Computed values

formula	space group	functional	result	measured
ErRh2Si2	I4/mmm	PBE	density 8.76 g/cm^3; energy above the convex hull of competing phases -90 meV per atom; N(E_F) 0.47 per eV per atom	-
tetragonal AgCsCl2	-	r2SCAN+rVV10	density 4.25 g/cm^3; energy above the convex hull of competing phases -7 meV per atom; cohesive energy of the solid 3.16 eV/atom	-
LaBaAgTe3	Cmcm, #63	r2SCAN+rVV10	density 6.22 g/cm^3; energy above the convex hull of competing phases -35 meV per atom; cohesive energy of the solid 4.42 eV/atom	-
Mn2BS4	Fd-3m, #227	PBE	density 4.22 g/cm^3; energy above the convex hull of competing phases 155 meV per atom; cohesive energy of the solid 4.14 eV/atom; N(E_F) 0.55 per eV per atom	-
LaCsF4	P4/mmm, #123	r2SCAN+rVV10	density 4.97 g/cm^3	-
O3-lithium iron(III) oxide	-	r2SCAN	density 4.35 g/cm^3; energy above the convex hull of competing phases 54 meV per atom; cohesive energy of the solid 4.85 eV/atom	LiFeO2 (cubic, Fm-3m): density = 4.368 g/cm³ (single crystal)
ScNi2B2C (scandium nickel borocarbide)	I4/mmm, #139	r2SCAN	density 5.43 g/cm^3; energy above the convex hull of competing phases -8 meV per atom; cohesive energy of the solid 6.09 eV/atom; N(E_F) 0.54 per eV per atom	-
Os4Lu3Ge2	P-62m, #189	r2SCAN	density 14.85 g/cm^3; energy above the convex hull of competing phases 92 meV per atom; cohesive energy of the solid 6.38 eV/atom; N(E_F) 0.86 per eV per atom	-
Ti2MnNiO6	P1, #1	r2SCAN+U	density 4.81 g/cm^3; energy above the convex hull of competing phases 42 meV per atom	-
TiHfSr2O6	P21/c, #14	r2SCAN	density 6.46 g/cm^3; cohesive energy of the solid 6.71 eV/atom	-
TiNaCsO3	Cmcm, #63	r2SCAN	density 4.41 g/cm^3; energy above the convex hull of competing phases -4 meV per atom; cohesive energy of the solid 5.14 eV/atom	-
Cu3RuLi3	P-3, #147	r2SCAN	density 4.99 g/cm^3; energy above the convex hull of competing phases 233 meV per atom; cohesive energy of the solid 3.04 eV/atom; N(E_F) 0.61 per eV per atom	-